Computed values

TASK predicts that oxygen vacancy near the a-HfO₂/a-SiO₂ interface (distance from interface 1 into the amorphous SiO₂: 5.5 Å) (remark: one site in one model; shallow levels aren't counted) has a stable charge with the Fermi level at the VBM of amorphous HfO2 of 2 e and a stable charge with the Fermi level at the CBM of amorphous HfO2 of 0.00 e.